DFT results

ZrGeO₄ (space group P4/nbm), under biaxial strain of +1% in the (001) plane by G0W0+BSE -> binding energy of the lowest direct exciton 0.669 eV, energy of the lowest bright exciton 4.783 eV, refractive index at 589 nm with excitons 2.230